Sc4Ag3Au in No. 123 by DFT-r2SCAN -> bandgap calculated with spin–orbit coupling (SOC) 0.00 eV